compound; functional; remark; 298 K activation enthalpy for the singlet channel measured from the separated-reactant asymptote [kJ mol⁻¹]
gas-phase protolysis SiH(N(CH3)2)3 + PH3 → CH3N(CH3)SiH(PH2)N(CH3)CH3 + HN(CH3)2; r²SCAN-D4//ωB97X-D3(BJ); the same calculation in ωB97M-V missed its lab check on activation energies; 130.9